Within r²SCAN+rVV10 + transition-state theory with a kT/h prefactor, a Ge dangling bond with mixed back-bonding (two Si, one Ge) near SiO2-covered relaxed Si0.25Ge0.75(001) (0.9 Å into the Si0.25Ge0.75 from interface 1, total charge 0, reaction: Ge-H + H′2 → Ge-H′ + HH′) (remark: one path at one site in one model; the same calculation in HSE06 missed its lab check) is found to have a base-10 logarithm of the zero-point-corrected forward rate in s⁻¹ at 125 °C of -24.2 and a base-10 logarithm of the zero-point-corrected forward rate in s⁻¹ at 400 °C of -8.8.

Within r²SCAN+rVV10, interstitial Mn in 2H-MoTe2 in P63/mmc is found to have a minimum Mn–Te interatomic distance in charge state +1 of 2.74 Å and a minimum Mn–Mo interatomic distance in charge state 0 of 2.38 Å.

An ordered alloy formed by replacing 1 out of every 16 Mo atoms with Sn in Mo in Im-3m, cubic (neutral Mo15Sn cell of symmetry Pm-3m, in tension along [100], other stresses relaxed) was studied in DFT (r2SCAN), where its volume strain εV in tension at ε = 1% equals 0.4 %, its volume strain εV in tension at ε = 2.5% equals 1.1 %, its volume strain εV in tension at ε = 5% equals 2.1 %, its volume strain εV in tension at ε = 7.5% equals 3.1 %, its volume strain εV in tension at ε = 10% equals 3.8 % and its volume strain εV in tension at ε = 12.5% equals 4.4 %.

one O atom on a free-standing trigonal prismatic (1H) WSe2 monolayer with one top-plane Se atom removed was studied in r²SCAN+rVV10 (remark: r2SCAN+rVV10 missed the one such barrier measured; a lower site may be missing; the highest hop lies on one face, not in the crossing), where its penetration barrier from the landing site, approaching from above equals 6.52 eV and its barrier for passage through the layer for an atom arriving from below, measured from where it lands equals 1.45 eV.

Within a mean-field microkinetic model on r²SCAN+rVV10//rev-vdW-DF2 (worse than guessing on published processes), thermal ALD of Co on Co(0001) from Co(iPr-amd)2, then H2O (doses: 10 Pa for 2 s then 100 Pa for 10 s, with 5 s purges, iPr-amd: N,N'-diisopropylacetamidinate) (remark: this model missed its lab check; the precursor already loosens a ligand as it lands; the model has no sink for the precursor's carbon, so any that stays limits growth; the precursor may be bound too weakly, as this method favours another spin; saturation is unsure, as dense layers rebuild the surface) is found to have a lower limit of the ALD temperature window (scanned from 50 to 400 °C) of 325 °C.

One impact of a neutral 5 eV O atom on amorphous SiO2 with free OH at a surface density of 1.4 groups/nm² (incident along the normal, aimed at a point 0.1 Å from the highest Si atom, on a line that passes 1.28 Å from O at the top and 1.96 Å from H 0.1 Å above the top, slab at 0 K, at the moment of the greatest force on the projectile) was studied in r²SCAN molecular dynamics (remark: one trajectory, not a mean; a learned potential made the glass), where its force on the incident particle equals 14.2 eV/Å, its rNN(projectile–Si) equals 1.45 Å, its projectile position along the inward surface normal, with the highest host atom as zero equals -0.48 Å and its projectile KE equals 0.83 eV.

the aqueous cleavage of the Ge-Ge bond of Ge(GeH3)3-GeH3 (a cluster model of germanium) by F⁻ with NH4⁺ (3 further explicit waters, etchant at 1 mol/L, its parts already together, direct path with no adduct) was studied in PBE0-D3(BJ)/SMD//B3LYP-D4 (remark: this method missed its lab check; no saddle was found, so a constrained structure stands in for it), where its free energy of TS1 (forming Ge-F, breaking Ge-Ge) relative to isolated reactants at 25 °C equals 157.9 kJ mol⁻¹.

Within G0W0@ωB97X-D3(BJ)//ωB97X-D3(BJ), gaseous BH2(NCO) (name: (isocyanato)borane) is found to have a vertical ionization energy from occupied level 1 (counted from the HOMO, degenerate levels as one) of 11.3 eV, a vertical ionization energy from occupied level 2 (counted from the HOMO, degenerate levels as one) of 12.3 eV, a vertical ionization energy from occupied level 3 (counted from the HOMO, degenerate levels as one) of 14.1 eV, a vertical ionization energy from occupied level 4 (counted from the HOMO, degenerate levels as one) of 15.8 eV, a vertical ionization energy from occupied level 5 (counted from the HOMO, degenerate levels as one) of 16.6 eV and a vertical ionization energy from occupied level 6 (counted from the HOMO, degenerate levels as one) of 17.9 eV.

Au at an Zr site in a-Zr41Si11N48 (mean over sites) was studied in DFT (r2SCAN) (remark: not checked against measurements; a learned potential made the glass; some hops differ from the host atom's; only 2 sites gave a value; sites were chosen for an easy hop of the host's atom), where its binding energy to a neighboring Zr vacancy (positive = attractive) equals -0.42 eV and its ΔEa vs Zr self-diffusion, vacancy hop (barrier difference − binding) equals -1.70 eV.

The band of the twist of NH2 bonded to two Hf (mixed with the wag of NH2 bonded to two Hf; one mode per cell) at the reacting site before the step N-H* + SiMe3(NMe2) → N-SiMe3* + HNMe2 on aminated monoclinic HfO2(001), with 3.8 bridging NH2 and 3.8 bridging OH per nm² (1.1 nm² cell) was studied in DFT (PBEsol) (remark: not checked against measurements; less sure, as it couples to atoms that were held; rough, from few k-points), where its integrated IR absorption intensity per cell, summed over both in-plane polarisations equals 7.8 km/mol.

Ni(iPr-dad)2 adsorbed on Ni/Si-terminated NiSi(111) precovered with 2.6 Si per nm² (1.54 nm² cell, iPr-dad: 1,4-diisopropyl-1,4-diazabutadiene) was studied in RPBE//rev-vdW-DF2 (remark: the same calculation in rev-vdW-DF2 missed its lab check on clean surfaces; it binds differently on the clean surface), where its ΔΔE_ads vs. clean surface (positive = weaker binding) equals -0.30 eV.

Within B3LYP-D4/C-PCM, the third transition state in the aqueous cleavage of the Si-N bond of Si(NH2)3-N(SiH3)2 (a cluster model of silicon nitride) by H2O2 (keeping its O-O bond) (3 further explicit waters, etchant at 1 mol/L, associative path; at this point: Si-O forms and H transfer) is found to have an interatomic distance r(Si-N) for the bond to the departing group of 1.782 Å, an imaginary frequency magnitude of 122 cm-1, an interatomic distance r(Si-O) for the developing bond of 2.303 Å and an angle between the forming bond and the leaving-group bond of 171 degrees.